DFT (r2SCAN) gives Na1 O12 Sb3 Sr4 (P21/c, monoclinic) an atomic volume of 13.4 Å³/atom.
r2SCAN+rVV10 predicts that C8H6N2S3 (P21/c, monoclinic) has a ⟨V_Bader⟩(C) of 9.8 Å^3, a ⟨V_Bader⟩(H) of 4.7 Å^3, a ⟨V_Bader⟩(N) of 15.2 Å^3 and a ⟨V_Bader⟩(S) of 28.0 Å^3.
DFT (r2SCAN) predicts that the La-Au-In-Al compound La2Au3InAl4 (P-4m2, tetragonal) has an absorption cross section per unit volume of a small sphere in water from 400 to 700 nm of 16 μm²/μm³ and an absorption cross section per unit volume of a small sphere in water from 700 to 1350 nm of 7.0 μm²/μm³.
DFT (r2SCAN) predicts that Ge2 In1 Li1 O6 (C2/c, monoclinic) has a nearest-neighbour Ge–O distance of 1.72 angstrom, a nearest-neighbour Li–O distance of 1.99 angstrom and a nearest-neighbour In–O distance of 2.11 angstrom.
r2SCAN+rVV10 predicts that C3H7N3O4S (P21/c, monoclinic) has an electron occupation of the 2p subshell per carbon atom of 2.6, a DOS-weighted average of E − E_VBM over occupied C 2p states of -5.37 eV, an electron occupation of the 1s subshell per hydrogen atom of 0.6, a DOS-weighted average of E − E_VBM over occupied H 1s states of -6.43 eV, an electron occupation of the 2p subshell per oxygen atom of 4.7 and a DOS-weighted average of E − E_VBM over occupied O 2p states of -3.75 eV.
DFT (r2SCAN) predicts that the Sc-Ir-Au compound Sc4Ir2Au (R-3m, rhombohedral) has a Sc-3d N(E_F) per eV per Sc atom of 0.42, an Ir-5d N(E_F) per eV per Ir atom of 0.12 and an Au-5d N(E_F) per eV per Au atom of 0.046.
hybrid DFT (HSE06) predicts that Na2TlSn2Cl7 (Imm2) has a computed VBM–CBM gap of 2.48 eV.
r2SCAN+rVV10 gives As1 Se2 Sn1 Y4 (P2/m, monoclinic) a reflectance at a wavelength of 450 nm of 34 %, a reflectance at a wavelength of 550 nm of 32 %, a reflectance at a wavelength of 633 nm of 32 % and a reflectance at a wavelength of 650 nm of 33 %.
DFT (r2SCAN) gives strontium copper rhodium oxide (Sr2CuRhO6) (I4/m, tetragonal) an atomic volume of 12.0 Å³/atom.
DFT (r2SCAN) gives indium hafnium sulfide (InHfS2) (R-3m, rhombohedral) a ρλ product along the least favorable axis of 78.2 ×10⁻¹⁶ Ω m².
DFT (r2SCAN) predicts that the Mg-Ni-Pt compound Mg8NiPt2 (Immm, orthorhombic) has an unscreened Drude ħω_p of 5.11 eV, a lowest principal unscreened plasma frequency of 3.72 eV, a lowest-energy plasmon of 12.51 eV, a plasmonic figure of merit −ε′/ε″ at 633 nm of 0.66, an absorptance averaged over the solar spectrum in the opaque limit of 30 % and a T_lum (film thickness 10 nm) of 28 %.
DFT (r2SCAN) gives the Ce-Pt-Al compound CePt2Al2 (P4/nmm, tetragonal) a ⟨V_Bader⟩(Ce) of 20.3 Å^3, a ⟨V_Bader⟩(Pt) of 30.3 Å^3 and a ⟨V_Bader⟩(Al) of 7.1 Å^3.
DFT (r2SCAN) gives scandium bismuth selenide (Sc4BiSe2) (Cmcm, orthorhombic) a V_zz(Bi) of -23.4 ×10²¹ V/m², a (V_xx − V_yy)/V_zz at the Bi site of 0.96, a Bi quadrupolar coupling magnitude of 239 MHz, a highest Bi NQR frequency of 36.7 MHz, a V_zz(Se) of -3.40 ×10²¹ V/m² and a (V_xx − V_yy)/V_zz at the Se site of 0.64.
DFT (r2SCAN) gives the Cu-Zn compound CuZn4 (I4/m, tetragonal) an average net Bader charge per Cu atom of -0.19 e and an average net Bader charge per Zn atom of 0.05 e.
r2SCAN+U gives NaCrW2O8 (P2/c) a ⟨V_Bader⟩(Na) of 8.1 Å^3, a ⟨V_Bader⟩(Cr) of 7.7 Å^3, a ⟨V_Bader⟩(W) of 8.9 Å^3 and a ⟨V_Bader⟩(O) of 13.2 Å^3.
r2SCAN+U predicts that thallium cadmium vanadium fluoride (TlCdVF6) (Imma, orthorhombic) has a V_zz(Tl) of -4.93 ×10²¹ V/m², a (V_xx − V_yy)/V_zz at the Tl site of 0.03, a V_zz(Cd) of -12.1 ×10²¹ V/m², a (V_xx − V_yy)/V_zz at the Cd site of 0.70, a V_zz(V) of -7.50 ×10²¹ V/m² and a (V_xx − V_yy)/V_zz at the V site of 0.13.
DFT (r2SCAN) gives Ag3 Sb1 Se6 Y2 (C2/m, monoclinic) an energy spacing of the two uppermost valence bands of 0.68 eV.
DFT (r2SCAN) gives double perovskite Sr2ScReO6 a magnitude of the spin contribution to the rhenium magnetic moment in the presence of SOC of 0.80 μB.
r2SCAN+rVV10 predicts that cesium cerium yttrium selenide (Cs4CeY3Se8) (R-3m, rhombohedral) has a ⟨V_Bader⟩(Cs) of 37.3 Å^3, a ⟨V_Bader⟩(Ce) of 21.2 Å^3, a ⟨V_Bader⟩(Y) of 15.6 Å^3 and a ⟨V_Bader⟩(Se) of 38.3 Å^3.
DFT (r2SCAN) gives silver thioaluminate (P3m1, trigonal) an electron effective mass in the ab plane of 0.33 mₑ and a c-axis electron effective mass of 0.20 mₑ.
r2SCAN+rVV10 predicts that rubidium thallium aluminum chloride (RbTlAl2Cl8) (R-3, rhombohedral) has an average net Bader charge per Rb atom of 0.89 e, an average net Bader charge per Tl atom of 0.81 e, an average net Bader charge per Al atom of 2.46 e and an average net Bader charge per Cl atom of -0.83 e.
r2SCAN+rVV10 predicts that As2 Cs1 Se4 (P-1, triclinic) has a nearest-neighbour As–Se distance of 2.38 angstrom, a shortest Se–Se bond length of 2.40 angstrom and a nearest-neighbour Cs–Se distance of 3.54 angstrom.
DFT (r2SCAN) predicts that silver chromium hafnium selenide (AgCrHfSe4) (Imma, orthorhombic) has an electron mass parallel to the b-axis of 0.41 mₑ, an electron effective mass m_e* along the a direction of 0.84 mₑ and a c-axis electron effective mass of 2.7 mₑ.
r2SCAN+rVV10 predicts that C7H12Li2O11S (P-1, triclinic) has a K_0 of 28 GPa.
r2SCAN+rVV10 predicts that potassium yttrium niobium bromide (KYNb6Br18) (R3, rhombohedral) has an energy above the hull (EAH) of 0.0 meV per atom, a cohesive energy of 4.12 eV/atom and a crystallographic density D_x of 4.83 g/cm³.
r2SCAN+rVV10 gives Cs6OBr3 (R-3c) an average net Bader charge per Cs atom of 0.73 e, an average net Bader charge per O atom of -1.46 e and an average net Bader charge per Br atom of -0.86 e.
r2SCAN+rVV10 gives Ba2IrBiN (P4/mmm) a ⟨V_Bader⟩(Ba) of 26.8 Å^3, a ⟨V_Bader⟩(Ir) of 28.6 Å^3, a ⟨V_Bader⟩(Bi) of 43.4 Å^3 and a ⟨V_Bader⟩(N) of 13.5 Å^3.
r2SCAN+rVV10 gives C17H11MnN5S2 (C2/c, monoclinic) a m*_DOS (electrons) of 1.3 mₑ, a N_C (300 K) of 3.7e+19 cm⁻³, an E(next same-spin CB) − E(lowest CB) of 0.22 eV, an absolute energy difference between the majority- and minority-spin conduction band edges of 0.28 eV, a hole DOS effective mass of 14 mₑ and an effective density of states at the valence band edge at 300 K of 1.3e+21 cm⁻³.
DFT (r2SCAN) gives hafnium palladium telluride (Hf2Pd9Te) (P4/mmm, tetragonal) an unscreened Drude ħω_p of 3.25 eV, a lowest principal unscreened plasma frequency of 1.96 eV, an absorptance averaged over the solar spectrum in the opaque limit of 46 %, a T_lum (film thickness 10 nm) of 15 %, a width of the hyperbolic region of 0.03 eV and an average interband ε₂ between 800 and 2500 nm of 22.
DFT (r2SCAN) gives Sc3Hf2TaN6 (C2/m) an elastic constant C44 of 191 GPa, an elastic constant C55 of 190 GPa, an elastic constant C66 of 182 GPa, an elastic constant C15 of -22.5 GPa, an elastic constant C25 of 22.7 GPa and an elastic constant C35 of 1.6 GPa.
DFT (r2SCAN) gives scandium vanadium indium carbide (Sc2VInC) (P4/mmm, tetragonal) a V_zz(C) of -1.59 ×10²¹ V/m² and a (V_xx − V_yy)/V_zz at the C site of 0.00.
DFT (r2SCAN) gives calcium cobalt carbide (Ca3CoC4) (C2/m, monoclinic) (remark: metallic, and in good metals electrons carry most of the heat) a bulk-to-shear modulus ratio of 2.33, a longitudinal sound velocity of 6.17 km/s, a transverse sound velocity of 3.23 km/s, a mean sound speed of 3.61 km/s, a Debye temperature θ_D of 434 K and a minimum lattice thermal conductivity of 1.1 W/(m K).